DFT results

Co3N2 (I4/mmm); HSE06; maximum spin magnetic moment on a single atom: 1.300 Bohr magnetons
Cs3SF (Pm-3m); HSE06; ΔHf: -1.64 eV atom⁻¹
HgBa2Se2F2 (P-4m2); PBEsol (remark: without LO-TO splitting); highest Γ-point phonon frequency: 267 cm-1
Al5CoFe4 (P4/mmm); SevenNet-l3i5 (machine-learned potential); ΔHf: -0.44 eV atom⁻¹
Ag6Ti2HfMg3 (Cmmm), +2% [100] uniaxial strain; PBEsol; cell volume per atom: 17.6 A^3/atom
C6H11NO2 (Pna21), at 4 GPa; r2SCAN+D3(BJ); maximum first-shell O–neighbour separation r_max: 1.261 angstrom; relative volume change: -11.64 %
RhLiRbF6 (P312); HSE06; net magnetization: 0.11 μ_B/atom
Pt2Si3 (P63/mmc); LDA; density of electronic states g(E) within roughly 0.2 eV on either side of the Fermi level: 0.292 states/eV per atom
AlBi2S4I (C2/m); r2SCAN; median of the optical transition energies: 4.293 eV
Ni4CoSi10 (C2/m); PET-OMat-S (machine-learned potential); B0: 144 GPa
thallium arsenic selenide (Tl3AsSe3) (R3m), +2.25% [1-100] uniaxial strain; PET-OMAD-S (machine-learned potential); elastic strain energy: 0.390 meV atom⁻¹; uniaxial stress σ (positive in tension): 0.194 GPa
boron nitride (BN) (F-43m), [110], [001] shear strain component = +3.6%; HSE06; calculated bandgap energy: 5.69 eV; vs observed: unstrained BN (cubic, F-43m): band gap = 6.0 eV (uncertainty 0.5 eV, X-ray emission spectra)